First-principles data

According to AMSET without the carriers' screening of phonons (r²SCAN's bands fitted to HSE06's, with spin-orbit coupling), SnGeTe2 [R3m] (temperature: 900, bands: hse06, carriers: electrons, doping: 19) has a Fröhlich scattering fraction for electrons in the impurity-free crystal at 900 K of 73 %, an intrinsic electron–polar-phonon scattering rate at 900 K of 52.6 per ps, an electrical conductivity σ calculated with AMSET for 10¹⁹ cm⁻³ electron doping at 900 K of 210 S/cm and a thermoelectric power from AMSET for 10¹⁹ electrons/cm³ at 900 K of -320 uV/K.
At the r2SCAN meta-GGA level, NbAcO4 [I4_1/a] shows a density ρ of 6.94 g/cc, an energy above the convex hull of competing phases of -105 meV/atom and a cohesive energy Ec of 6.98 eV per atom.
When WMgO4 (P2/c) is measured, the static permittivity is 18 (298 K, eps11 component, 5-500 kHz). At the r²SCAN+U level, wolframite-type WMgO4 [P2/c] shows a static dielectric constant of 13.
According to r2SCAN meta-GGA, Cs2WSe2S2 [Pnma] has a formation enthalpy of -1.1 eV per atom.
According to Boltzmann equation in r²SCAN+U, WO2F [C2/c] has a relative contribution of phonon coherences to the lattice thermal conductivity at 300 K (BTE, r2SCAN+U) of 4.15 % and a mean fractional linewidth ⟨Γ/ω⟩ at T = 300 K from the r2SCAN+U phonon Boltzmann equation of 2.30 %.
According to r2SCAN meta-GGA, Ti4ScC5 [I4/m] has a net spin moment of 0.0 Bohr magnetons per atom.
At the r2SCAN meta-GGA level, Cd2OSe [I-42d] shows a formation enthalpy of -0.9 eV per atom.
At the r2SCAN meta-GGA level, NbKO2 [P-6m2] shows a theoretical energy band gap of 1.4 eV.
At the HSE06+D3 level, Zn2NOF5 [P31m] shows an atomic volume of 14 Å³/atom.
At the HSE06 hybrid DFT level, ScMo2S4Cl3 [P312] shows a theoretical lowest direct bandgap of 2.16 eV and a theoretical SOC-corrected band gap of 2.05 eV.
According to r2SCAN meta-GGA, Zn2BaP2 [P-3m1] has a formation enthalpy of -0.8 eV per atom.
According to r2SCAN meta-GGA, NbVB2C [R3m] has a density ρ of 6.40 g/cc, a cohesive energy Ec of 6.86 eV per atom and a density of states at the Fermi level of 0.423 per eV per atom.